| Formula | Space group | Method | Result |
|---|---|---|---|
| BiPtSe | P3m1 | r2SCAN meta-GGA | Se 4p electron count per atom (filled states) 4.4; Se 4p-band center vs. E_F (occupied states) -3.41 eV |
| Ba3Pt2 | R-3c | r2SCAN meta-GGA | Ba 5p electron count per atom (filled states) 6.0; Ba 5p-band center vs. E_F (occupied states) -13.92 eV; Pt 5d electron count per atom (filled states) 9.6; Pt 5d-band center vs. E_F (occupied states) -2.67 eV |
| BaZr3Se6 | P2_1/m | r2SCAN+rVV10 | Ba 5p electron count per atom (filled states) 6.0; Ba 5p-band center vs. E_F (occupied states) -14.12 eV; Zr 4d electron count per atom (filled states) 2.8; Se 4p electron count per atom (filled states) 4.7; Se 4p-band center vs. E_F (occupied states) -3.72 eV |
| CrCoRuAl | F-43m | r2SCAN meta-GGA | Cr 3d electron count per atom (filled states) 5.0; normalized first moment of the occupied Cr 3d projected density of states about the VBM -2.10 eV; Co 3d electron count per atom (filled states) 7.9; normalized first moment of the occupied Co 3d projected density of states about the VBM -2.00 eV; Ru 4d electron count per atom (filled states) 7.5; normalized first moment of the occupied Ru 4d projected density of states about the VBM -2.84 eV |
| cesium tetraphenylborate | I-42m | r2SCAN+rVV10 | H 1s electron count per atom (filled states) 0.7; normalized first moment of the occupied H 1s projected density of states about the VBM -5.28 eV |
| MgIr2Ga | P4/mmm | r2SCAN meta-GGA | Ir 5d electron count per atom (filled states) 8.3; Ir 5d-band center vs. E_F (occupied states) -2.50 eV; Ga 4s electron count per atom (filled states) 1.1; Ga 4s-band center vs. E_F (occupied states) -7.65 eV; Ga 4p electron count per atom (filled states) 2.4; Ga 4p-band center vs. E_F (occupied states) -4.21 eV |
| NaYTiO4 | Pbcm | r2SCAN meta-GGA | Y 4d electron count per atom (filled states) 1.2; normalized first moment of the occupied Y 4d projected density of states about the VBM -2.21 eV; Ti 3d electron count per atom (filled states) 2.0; normalized first moment of the occupied Ti 3d projected density of states about the VBM -3.04 eV; O 2p electron count per atom (filled states) 5.0; normalized first moment of the occupied O 2p projected density of states about the VBM -1.94 eV |
| TiFe2Pd8 | C2/m | r2SCAN meta-GGA | Ti 3d electron count per atom (filled states) 2.6; Ti 3d-band center vs. E_F (occupied states) -2.55 eV; Fe 3d electron count per atom (filled states) 6.4; Fe 3d-band center vs. E_F (occupied states) -3.87 eV; Pd 4d electron count per atom (filled states) 9.3; Pd 4d-band center vs. E_F (occupied states) -3.14 eV |
| SrLa3Ru | Cmmm | r2SCAN meta-GGA | La 5d electron count per atom (filled states) 2.2; La 5d-band center vs. E_F (occupied states) -1.53 eV; La 4f electron count per atom (filled states) 0.2; La 4f-band center vs. E_F (occupied states) -1.68 eV; Ru 4d electron count per atom (filled states) 7.4; Ru 4d-band center vs. E_F (occupied states) -2.46 eV |
| V2FePt6 | P-62m | r2SCAN meta-GGA | V 3d electron count per atom (filled states) 3.8; V 3d-band center vs. E_F (occupied states) -2.35 eV; Fe 3d electron count per atom (filled states) 6.5; Fe 3d-band center vs. E_F (occupied states) -3.80 eV; Pt 5d electron count per atom (filled states) 9.0; Pt 5d-band center vs. E_F (occupied states) -3.88 eV |
| CmIrH6 | R-3m | r2SCAN meta-GGA | H 1s electron count per atom (filled states) 1.1; normalized first moment of the occupied H 1s projected density of states about the VBM -3.83 eV |
| Ti2NbGe | P4/mmm | r2SCAN meta-GGA | Ge 4p electron count per atom (filled states) 3.1; Ge 4p-band center vs. E_F (occupied states) -3.00 eV |
| KTl2CdBr5 | Cmc2_1 | r2SCAN+rVV10 | K 3p electron count per atom (filled states) 6.0; normalized first moment of the occupied K 3p projected density of states about the VBM -12.67 eV; Tl 6s electron count per atom (filled states) 1.9; normalized first moment of the occupied Tl 6s projected density of states about the VBM -3.65 eV; Tl 6p electron count per atom (filled states) 0.8; Cd 4d electron count per atom (filled states) 10 |
| Ti4Fe5Al | P4/mmm | r2SCAN meta-GGA | Ti 3d electron count per atom (filled states) 2.9; Ti 3d-band center vs. E_F (occupied states) -2.05 eV; Fe 3d electron count per atom (filled states) 7.0; Fe 3d-band center vs. E_F (occupied states) -1.54 eV; Al 3p electron count per atom (filled states) 2.4; Al 3p-band center vs. E_F (occupied states) -3.37 eV |
| TlBa2CuO5 (Tl-1201) | - | r2SCAN meta-GGA | Tl 6s electron count per atom (filled states) 1.0; Tl 6s-band center vs. E_F (occupied states) -5.00 eV; Tl 6p electron count per atom (filled states) 0.8; Tl 6p-band center vs. E_F (occupied states) -2.28 eV; Ba 5p electron count per atom (filled states) 5.9; Ba 5p-band center vs. E_F (occupied states) -10.27 eV |
| La2ScAu3Ga4 | P-4m2 | r2SCAN meta-GGA | Au 5d electron count per atom (filled states) 9.5; Au 5d-band center vs. E_F (occupied states) -5.12 eV; Ga 4s electron count per atom (filled states) 1.2; Ga 4s-band center vs. E_F (occupied states) -6.30 eV; Ga 4p electron count per atom (filled states) 2.4; Ga 4p-band center vs. E_F (occupied states) -2.52 eV |
| AcCrO4Br | C2/m | r2SCAN meta-GGA | Cr 3d electron count per atom (filled states) 3.8; normalized first moment of the occupied Cr 3d projected density of states about the VBM -5.27 eV; Ac 6d electron count per atom (filled states) 1.0; normalized first moment of the occupied Ac 6d projected density of states about the VBM -3.57 eV; Ac 5f electron count per atom (filled states) 0.4; normalized first moment of the occupied Ac 5f projected density of states about the VBM -2.93 eV |
| Ba3AsOCl | P2_1/m | r2SCAN+rVV10 | O 2p electron count per atom (filled states) 5.3; normalized first moment of the occupied O 2p projected density of states about the VBM -2.11 eV; Cl 3p electron count per atom (filled states) 5.7; normalized first moment of the occupied Cl 3p projected density of states about the VBM -4.52 eV |
| Lu5Sn3 | P6_3/mcm | r2SCAN meta-GGA | Sn 5p electron count per atom (filled states) 3.1; Sn 5p-band center vs. E_F (occupied states) -2.47 eV |
| NiRuAs4 | P2/m | r2SCAN meta-GGA | As 4p electron count per atom (filled states) 3.4; As 4p-band center vs. E_F (occupied states) -3.99 eV |
| La3CuSiS7 | P6_3 | r2SCAN meta-GGA | La 5d electron count per atom (filled states) 1.7; La 4f electron count per atom (filled states) 0.2; normalized first moment of the occupied La 4f projected density of states about the VBM -1.56 eV; Cu 3d electron count per atom (filled states) 9.7; normalized first moment of the occupied Cu 3d projected density of states about the VBM -1.49 eV; Si 3p electron count per atom (filled states) 2.2 |
| Ce2O(CN2)2 | C2/c | r2SCAN meta-GGA | Ce 5d electron count per atom (filled states) 1.2; normalized first moment of the occupied Ce 5d projected density of states about the VBM -5.36 eV; Ce 4f electron count per atom (filled states) 1.2; normalized first moment of the occupied Ce 4f projected density of states about the VBM -0.37 eV; C 2p electron count per atom (filled states) 1.9; normalized first moment of the occupied C 2p projected density of states about the VBM -7.08 eV |
| Zr4Sn2CN | P-3m1 | r2SCAN meta-GGA | C 2p electron count per atom (filled states) 3.2; C 2p-band center vs. E_F (occupied states) -3.49 eV; N 2p electron count per atom (filled states) 4.0; N 2p-band center vs. E_F (occupied states) -5.49 eV |
| Ba4Cu11Te8S2 | Pm | r2SCAN meta-GGA | Te 5p electron count per atom (filled states) 4.9; Te 5p-band center vs. E_F (occupied states) -3.08 eV; S 3p electron count per atom (filled states) 5.3; S 3p-band center vs. E_F (occupied states) -2.82 eV |